free pair of neutral helium and neon atoms, lowest electronic state found, positive if the Ne end is positive; scalar-relativistic r2SCAN; dipole moment (2 Å apart): 0.01 D; dipole moment (2.2 Å apart): 0.00 D; dipole moment (2.4 Å apart): 0.00 D
gas-phase dissociation Se(OH)(OMe) → Se(OH) + OCH3; PBE0-D3(BJ)//ωB97X-D3(BJ) (remark: not checked against measurements); bond dissociation energy at 0 K: 2.28 eV
reaction Ru(C6H6)* + O* → Ru(cyclo[CCHCHCHCHCH])* + OH* on Ru(10-15); harmonic transition-state theory on optB88-vdW//rev-vdW-DF2 (remark: the same calculation in rev-vdW-DF2 missed its lab check on barriers); log10 of the forward rate constant in s⁻¹ (200 °C, per site at unit coverages): -5.6; log10 of the forward rate constant in s⁻¹ (300 °C, per site at unit coverages): -2.4; log10 of the forward rate constant in s⁻¹ (400 °C, per site at unit coverages): -0.1; log10 of the backward rate constant in s⁻¹ (300 °C, per site at unit coverages): 1.3
the aqueous reaction HF + SiF2(GeH3)2 → SiF3(GeH3) + GeH4, undissociated molecules at 1 mol/L in pure water, no explicit solvent; ωB97M-V/SMD//B3LYP-D4 (remark: checked against only a few measurements; the continuum hydrates HF too weakly); Gibbs energy of reaction at 25 °C: -140.5 kJ/mol; electronic energy of reaction: -133.1 kJ/mol
reaction AlH2(OH2)(g) → AlH2(g) + H2O(g); r2SCAN-D4//ωB97X-D3(BJ) (remark: not checked against measurements); bond dissociation energy at 0 K: 0.67 eV
Nb4N3 [I4/mmm], point defect Ru(N), the lowest of the inequivalent sites; PBEsol on r2SCAN geometries (remark: not checked against measurements); solution energy (against bulk Ru and N2): 7.48 eV
aqueous In(OH)2(H2O)-OIn(OH)2(H2O) + H2PO4⁻ reaction (In–O cleavage, In2O3 cluster model), 3 further explicit waters, etchant at 1 mol/L, a path on which the metal first binds the new group; PBE0-D3(BJ)/SMD//B3LYP-D4 (remark: this method missed its lab check; the metal has fewer neighbors than in many solids, so may react far more easily than its film; the metal may hold too few waters; ωB97M-V's barriers on metals are below measured ones; forms with a further bridge, which can be much lower, were left out); Gibbs energy barrier at 25 °C (largest rise from the reactants or any minimum reached first): 43.3 kJ/mol; log10 of the Eyring rate per bond in s⁻¹ (25 °C, 1 mol/L of etchant): 5.2
gas-phase reaction Hf(OMe)4(OMe2) → Hf(OMe)4 + Me2O; a collision-limit estimate on r2SCAN-D4//PBE0-D3(BJ) (remark: not checked against measurements); log10 of an upper bound on the high-pressure rate constant in s⁻¹ (200 °C): 12.3
the reaction 15/4 Cu(s) + SiH4(g) → 1/4 Cu15Si4(s) + 2 H2(g); RPBE//rev-vdW-DF2 (remark: not checked against measurements); electronic reaction energy: -0.31 eV; reaction free energy with each gas at 1 bar (200 °C): -0.90 eV; reaction free energy with each gas at 1 bar (300 °C): -1.01 eV; reaction free energy with each gas at 1 bar (400 °C): -1.13 eV
thermal ALD of CoSi2 on Si-terminated CoSi2(111) from CoCl2, then SiH3CH3, doses: 10 Pa for 2 s then 100 Pa for 10 s, with 5 s purges; a mean-field microkinetic model on RPBE//rev-vdW-DF2 (worse than guessing on published processes) (remark: this model missed its lab check; growth from the precursor alone may be false; some by-products' volatility is assumed; saturation is unsure, as dense layers rebuild the surface; no growth of CoSi2; that may be false, as this functional puts deposition too far uphill); net Co growth per cycle (200 °C): 0.00 atoms/nm²; net Si growth per cycle (200 °C): 0.00 atoms/nm²
bare α-quartz SiO2(0001), closed by siloxane bridges, recoil ejection of O from the surface, kick 50° from the outward normal at a random open azimuth to the O atom, which has 2 O-Si bonds to the surface and is outermost, 1.44 nm² cell at 0 K, one trajectory after a recoil of 12.07 eV; r2SCAN molecular dynamics; greatest force pulling the O back: 5.73 eV/Å; rise of the O at the greatest force: 0.68 Å; angle of its flight from the normal (as the O comes clear): 16 degrees; kinetic energy of its lateral motion (as the O comes clear): 0.04 eV; kinetic energy of the slab (as the O comes clear): 2.22 eV; largest displacement in the slab (as the O comes clear): 0.72 Å
2H-MoS2 (space group P63/mmc) with Ta replacing 4.17% of the Mo atoms (7.7×10²⁰ cm⁻³), bulk layered crystal, periodic array of neutral dopants, at the undoped r2SCAN+rVV10 lattice, no spin-orbit coupling; HSE06 on r2SCAN+rVV10 geometries (remark: not checked against measurements); number of free holes per dopant: 1; calculated band gap of the undoped host: 1.489 eV
the reaction CH3F* → CH3* + F* on Si-terminated C49-TiSi2(021) (axes a < c < b); r2SCAN+rVV10//rev-vdW-DF2 (remark: the same calculation in rev-vdW-DF2 missed its lab check); activation barrier from the adsorbed reactant: 0.80 eV; energy of the transition state relative to the gas-phase reactant: 0.59 eV
indium gallium oxide (amorphous, 2 In per 1 Ga), Ga atom (bonded to 4 O; 3.10 Å from the defect) at an O vacancy holding one H (charge +1; as H on metal; the missing O was bonded to 2 In and 1 Ga; nearest metals In at 1.9 Å, In at 2.1 Å, Ga at 2.6 Å, Ga at 3.1 Å and Ga at 3.3 Å); DFT (r2SCAN) (remark: not checked against measurements; a learned potential made the glass; without the cell's charged background, about 0.2 eV higher per unit of positive charge; with the core hole its sign may differ); initial-state Ga 1s binding-energy shift (relative to its element's mean in the defect-free film): -0.51 eV; initial-state Ga 1s binding-energy shift (relative to the same atom without the defect): -0.50 eV
free pair of neutral titanium and platinum atoms, lowest electronic state found, relative to the separate atoms; scalar-relativistic ωB97M-V (remark: not checked against measurements; lacks spin-orbit coupling, which matters here); interaction energy (1.6 Å apart): 3.537 eV; interaction energy (1.8 Å apart): -1.498 eV; interaction energy (2 Å apart): -3.079 eV
Si32C16O48H32 model of organosilicate glass (SiCOH) in which one bridge in four is CH2, one Ar atom; r2SCAN+rVV10 (remark: not checked against measurements; the glass is a bond-switching model); solution energy at the lowest site (from the free gas, negative if bound, median over 5 cells): -0.23 eV; solution energy at the lowest site with zero-point energy (from the free gas, negative if bound, median over 5 cells): -0.23 eV
Rh2Si-terminated MnP-type RhSi(101) / 7 atomic planes of Ta-terminated rock-salt TaN(111) / Rh2Si-terminated MnP-type RhSi(101) junction, listed from the bottom up, matched at 4:12:4 surface cells, strained by up to 3.1%, each crystal's close-packed rows turned from the last one's by 11° then 11°, the two leads aligned; LAK + Landauer transport (remark: the same calculation in r2SCAN missed its lab check on sharp joins of pure metals; an idealized interface; a layer is distorted or partly rebuilt; sensitive to the cell, as the crystal has few channels); specific resistance: 23.3 fΩ m²; mean electron reflection probability: 81.2 %; Landauer conductance per area: 0.03490 ×10¹⁵ S/m²
4H-SiC [P63mc], Al on Si's site next to a vacancy of C, 4H polytype, charge -2, spin 1/2, on the hexagonal site of Si and the quasi-cubic site of C, about Cs symmetry, nucleus: C with 3 Si at 1.84 to 1.86 Å and 1 Al at 2.05 Å, 3.57 Å from the atom with the most spin, mean of 2 alike; hybrid DFT (HSE06); isotropic ¹³C hyperfine coupling a: 12.0 MHz; axial ¹³C hyperfine coupling b (A∥ = a + 2b): 1.86 MHz; net spin on the atom (in its Voronoi cell): 0.018 electrons; net s spin on the atom (in its PAW sphere): 0.002 electrons; net p spin on the atom (in its PAW sphere): 0.009 electrons
near-interface regular oxygen atom, a-Al2O3 on a-InGaZn4O7, 1.0 Å into the amorphous InGaZn4O7 from interface 1, total charge +1, reaction: among the atoms of O-H, a step that breaks Zn-O and O-H and forms In-O and O-H; hybrid DFT (HSE06) (remark: one path at one site in one model; not checked against measurements); reaction energy (final less initial state): 0.69 eV
gaseous LiBr⁻, doublet, anion of: lithium bromide; ωB97X-D3(BJ); Li-Br distance: 2.293 Å
the gas-phase dissociative ionization e⁻ + GaH(NH3) → GaH⁺ + NH3 + 2 e⁻; B2GP-PLYP-D3(BJ)//ωB97X-D3(BJ) (remark: not checked against measurements); thermochemical threshold energy at 0 K: 8.75 eV
pristine (111) facet of Cu, ordered monolayer of the alkyne C20H38 (R-C≡CH → RCC* + ½ H2, R = octadecyl), 4.55 molecules per nm², 1 per cell; optB88-vdW on rev-vdW-DF2 geometries (remark: not checked against measurements); reaction energy per molecule (from the uncoated surface and the gas, negative if favourable): -2.72 eV
a-Ta2O5 with a surface OH coverage of 4.7 per nm², reaction O-H* + HfCl4 → O-HfCl3* + HCl at a full inhibitor layer of butylphosphonic acid (bound by BuPO3H2 + OH* → PC4H10O3* + H2O; 4.7 per nm²), less one molecule per cell,, 1.27 nm² cell; r2SCAN+rVV10 (remark: an unconfirmed saddle; one patch of a glass that a learned potential made; the reference layer relaxed to a lower form; the slab has a lower form); reacting H-Cl distance at the transition state: 1.36 Å; reacting Hf-O distance at the transition state: 2.11 Å; reacting O-H distance at the transition state: 1.56 Å; reacting Hf-Cl distance at the transition state: 2.76 Å
single Sc atom on Se-deficient freestanding monolayer 1T-PtSe2, one Se atom removed from the top surface; rev-vdW-DF2 on r2SCAN+rVV10 geometries (remark: the same calculation in r2SCAN+rVV10 missed its lab check; a lower state that displaces an atom of the sheet isn't counted); binding energy (at its deepest site, against the free atom, positive if bound): 5.99 eV; energy relative to an adatom on the pristine sheet (at its deepest site): -1.75 eV
organosilicate glass (SiCOH) with one methyl group to each Si (modelled as Si22C22O33H66), reaction Si-O + HF → Si-F + H-O of one molecule with one Si-O bond, at one 1.63 Å bond picked as typical, with the attacked Si bonded to 3 O and 1 C, and the leaving O to 2 Si at an angle of 133° to the bond, at the transition state; r2SCAN+rVV10 (remark: the glass is a bond-switching model); imaginary wavenumber with the rest of the glass held still: 270 cm-1; distance from the attacked Si to the leaving O: 1.79 Å; distance from the attacked Si to the molecule's F: 2.01 Å; distance from the molecule's F to the transferred H: 1.32 Å; distance from the leaving O to the transferred H: 1.08 Å
InGaZnO4 with an amorphous structure, O atom (neighbours Ga at 1.86 Å (which has 4 O), Ga at 1.92 Å (5 O), Zn at 2.20 Å (5 O), In at 2.22 Å (6 O)), defect-free, quenched sample 3, 1 eV broadening, energy scale calibrated to ZnO's measured peak; r2SCAN with half a core hole (remark: such values missed their lab check; a learned potential made the glass); onset of the O K-edge absorption (where the cross-section reaches 0.25 Mb): 532.95 eV; centroid of the O K-edge absorption (over 528 to 548 eV): 538.89 eV; peak energy of the O K-edge absorption (1st of 3 peaks): 535.3 eV; peak energy of the O K-edge absorption (2nd of 3 peaks): 538.2 eV; peak energy of the O K-edge absorption (3rd of 3 peaks): 542.4 eV
Sc-doped wurtzite AlN with Sc on 33.3% of cation sites, stress-free, one quasi-random Al32Sc16N48 cell; hybrid DFT (HSE06); lattice constant a: 3.263 Å; lattice constant c: 4.996 Å
AP-stacked bilayer SnSe2 along the sliding path from AbC AcB to AbC BaC, at -4% biaxial strain, sites lettered from the bottom, anions in capitals; DFT-LDA (remark: not checked against measurements); lattice constant (fixed at the lone layer's with this strain): 3.620 Å; change in the electrostatic potential step (vacuum above minus below): -38.5 mV; switchable 2D polarization (half the magnitude of the change in the vertical dipole per area): 0.171 pC/m; sliding barrier: 21.51 meV per unit cell; sliding barrier per area: 1.895 meV/Å²; peak interlayer shear stress: 463 MPa
bare α-Al2O3(1-102), recoil ejection of Al from the surface, kick along the outward normal to the Al atom, which has 5 Al-O bonds to the surface and lies 0.41 Å below the highest atom, 1.22 nm² cell at 0 K, one trajectory after a recoil of 19.8 eV; r2SCAN molecular dynamics; force pulling the Al back (at 42.14 fs): 1.99 eV/Å; force pulling the Al back (at 51.17 fs): 1.71 eV/Å; force pulling the Al back (at 61.05 fs): 1.29 eV/Å; force pulling the Al back (at 71.77 fs): 0.94 eV/Å; force pulling the Al back (at 83.26 fs): 0.63 eV/Å
amorphous HfO2 capacitor with TiN(001) electrodes and 5.2 excess O atoms per nm², N atom (bonded to 5 Ti at 2.07 to 2.18 Å; 2.7 Å from the defect's centre; in the electrode's outer plane) at Ti on Hf's site (2.6 Å into the amorphous HfO2 from the electrode's outer plane) in a stack; PBEsol ΔSCF on r2SCAN geometries (remark: atoms' shifts narrowly missed their lab check; one small model of the interface; the stack has a lower, rebuilt form); core-level N 1s binding energy (from the Fermi level, calibrated to one measured line): 396.75 eV; core-level N 1s binding-energy shift (relative to the mean line inside the electrode without the defect): -0.75 eV; initial-state part of the N 1s shift (relative to the mean line inside the electrode without the defect): -0.59 eV; final-state (screening) part of the N 1s shift (relative to the mean line inside the electrode without the defect): -0.16 eV
tetragonal Hf0.5Zr0.5O2 (P42/nmc) with cation sites 6.25% occupied by Y and O sites 1.56% vacant for compensation and 1.56% vacant uncompensated, stress-free, one quasi-random Hf15Zr15Y2O62 cell; r2SCAN+rVV10; mean Bader charge of Y: 2.26 e; mean Bader charge of Hf: 2.73 e; mean Bader charge of Zr: 2.62 e; mean Bader charge of O: -1.37 e
gas-phase reaction SiH2(OH2) → SiH2 + H2O; ωB97M-V//PBE0-D3(BJ) (remark: not checked against measurements); bond dissociation enthalpy at 298 K: 62.0 kJ/mol; Gibbs energy of reaction at 298 K and 1 bar: 26 kJ/mol; Gibbs energy of reaction at 500 K and 1 bar: 2 kJ/mol; Gibbs energy of reaction at 700 K and 1 bar: -21 kJ/mol